Simulation summary

- aqueous conversion of [Co(C2H5O7P2)(H2O)3] (octahedral, quintet, ligand bound by 1 alcohol O and 2 phosphoryl O, protonated at phosphoryl O ×2) to [Co(C2H5O7P2)(H2O)4] (octahedral, quintet, ligand bound by 2 phosphoryl O, protonated at phosphoryl O ×2), balanced by liquid water; ligand, in any protonation state: 1-hydroxyethane-1,1-diphosphonate: ωB97M-V/SMD//B3LYP-D4 with no outer waters (remark: not checked against measurements; a ligand is largely a radical, so the oxidation state is only formal) standard Gibbs energy change (ΔG°, 25 °C) 5.4 kJ/mol
- aqueous conversion of [Zn(C3H4N2)2(OH)(H2O)2]⁺ (trigonal bipyramidal, singlet, ligand bound by 2 ring N, protonated at ring N ×2) to [Zn(C3H3N2)(C3H4N2)(H2O)3]⁺ (trigonal bipyramidal, singlet, ligand bound by 2 ring N, protonated at ring N), balanced by liquid water; ligand, in any protonation state: pyrazole: r²SCAN-D4/SMD//B3LYP-D4 with no outer waters (remark: not checked against measurements) standard Gibbs energy change (ΔG°, 25 °C) -0.3 kJ/mol